formula & space group & system & method & remark & result \\
\hline
6H-zinc sulfide & P6$_{3}$mc, no. 186 & -3% (0001) biaxial strain & Stillinger-Weber (force field) & - & strain energy per atom 17.31 meV per atom; mean biaxial stress (tension positive) -5.796 GPa \\
WMo$_{3}$O$_{12}$ & Pm, no. 6 & strained +0.75% in shear between [100] and [001] & rev-vdW-DF2 & - & strain energy per atom 0.090 meV per atom; shear stress σ$_{s}$ 0.286 GPa \\
CdAs$_{2}$O$_{6}$ (cadmium metaarsenate) & P-31m, no. 162 & +2% (0001) biaxial strain & PET-OMAD-S (machine-learned potential) & - & strain energy per atom 10.48 meV per atom; mean biaxial stress (tension positive) 7.289 GPa \\
EuTiO3 & Pm-3m & +2% uniaxial strain along [110], other dimensions held & CHGNet 0.3.0 (machine-learned potential) & - & strain energy per atom 3.899 meV per atom; uniaxial normal stress (compression negative) 4.935 GPa \\
MgZnSSe & P3m1 & +0.8% uniaxial strain along [0001] & PET-OMAD-S (machine-learned potential) & - & strain energy per atom 0.343 meV per atom; uniaxial normal stress (compression negative) 0.643 GPa \\
AuNiO$_{2}$ & P6$_{3}$/mmc, no. 194 & -1.5% axial strain in the [1-100] direction & MACE-MPA-0 (machine-learned potential) & - & strain energy per atom 0.864 meV per atom; uniaxial normal stress (compression negative) -1.574 GPa \\
GaAl$_{2}$AsSb$_{2}$ & P3m1, no. 156 & +2% (11-20) biaxial strain, out-of-plane dimension fixed & GGA-PBE & - & strain energy per atom 8.118 meV per atom; mean biaxial stress (tension positive) 2.300 GPa \\
sphalerite zinc telluride & - & -1.5% axial strain in the [110] direction & bond-order (force field) & - & strain energy per atom 1.188 meV per atom; uniaxial normal stress (compression negative) -0.936 GPa \\
Ni$_{9}$Sn$_{2}$Sb & I4/mmm, no. 139 & +3% axial strain in the [100] direction & SevenNet-l3i5 (machine-learned potential) & - & strain energy per atom 3.775 meV per atom; uniaxial normal stress (compression negative) 3.190 GPa \\
Y5Pb3 & P63/mcm & +2% biaxial strain in the (10-10) plane & PET-OMAD-S (machine-learned potential) & - & strain energy per atom 7.597 meV per atom; mean biaxial stress (tension positive) 2.072 GPa \\
Ni$_{4}$Ag$_{3}$In$_{3}$ & P2/m, no. 10 & +2.25% (100) biaxial strain & MACE-MPA-0 (machine-learned potential) & - & strain energy per atom 8.806 meV per atom; mean biaxial stress (tension positive) 3.474 GPa \\
rutile (titanium dioxide) & - & -1% axial strain in the [001] direction & rSCAN & - & strain energy per atom 1.525 meV per atom; uniaxial normal stress (compression negative) -4.193 GPa \\
ScIn$_{2}$YN$_{4}$ & P3m1, no. 156 & +3% (11-20) biaxial strain, out-of-plane dimension fixed & r2SCAN meta-GGA & doubtful & strain energy per atom 22.37 meV per atom \\
SnO (tin monoxide) & Pmn2$_{1}$, no. 31 & strained +1.5% in shear between [001] and [100] & PBE+D3(BJ) & - & strain energy per atom 0.314 meV per atom; shear stress σ$_{s}$ 0.357 GPa \\
spinel ZnSc$_{2}$O$_{4}$ & - & +2% (001) biaxial strain, out-of-plane dimension fixed & r²SCAN+D3(BJ) & - & strain energy per atom 10.65 meV per atom; mean biaxial stress (tension positive) 6.957 GPa \\
gamma-Zn3P2O8 & P21/c & +4.5% shear strain between [001] and [010] & PET-OMat-S (machine-learned potential) & - & strain energy per atom 2.369 meV per atom; shear stress σ$_{s}$ 1.274 GPa \\
LuFeCrO4 & R3m & +2.4% uniaxial strain along [0001] & CHGNet 0.3.0 (machine-learned potential) & - & strain energy per atom 3.126 meV per atom; uniaxial normal stress (compression negative) 3.081 GPa \\
Ag$_{2}$Ga$_{2}$SeS$_{3}$ & P1, no. 1 & +2.4% (001) biaxial strain & r2SCAN meta-GGA & - & strain energy per atom 6.540 meV per atom; mean biaxial stress (tension positive) 1.978 GPa \\
Sr2MgB2O6 & C2/m & +1.5% biaxial strain in the (010) plane, other dimensions held & MACE-MPA-0 (machine-learned potential) & - & strain energy per atom 3.527 meV per atom; mean biaxial stress (tension positive) 3.017 GPa \\
MgZnO$_{2}$ & Pmc2$_{1}$, no. 26 & [100] axis strained by +1.6%, remaining dimensions unchanged & r2SCAN meta-GGA & - & strain energy per atom 1.827 meV per atom; uniaxial normal stress (compression negative) 3.237 GPa \\
YSc3AlN5 & Cm & +1% biaxial strain in the (010) plane, other dimensions held & PET-OMat-S+D3(BJ) (machine-learned potential) & - & strain energy per atom 2.966 meV per atom; mean biaxial stress (tension positive) 4.028 GPa \\
tetragonal SRO & I4/mcm, no. 140 & +0.5% (110) biaxial strain & MACE-MPA-0 (machine-learned potential) & - & strain energy per atom 0.497 meV per atom; mean biaxial stress (tension positive) 1.250 GPa \\
ScTaO$_{4}$ (scandium tantalate) & Cmmm, no. 65 & -2.4% (001) biaxial strain & GGA-PBE & - & strain energy per atom 15.75 meV per atom; mean biaxial stress (tension positive) -8.538 GPa \\
ZrTaW$_{4}$N$_{6}$ & P3m1, no. 156 & +0.5% (0001) biaxial strain & MACE-MPA-0 (machine-learned potential) & - & strain energy per atom 0.422 meV per atom; mean biaxial stress (tension positive) 1.328 GPa \\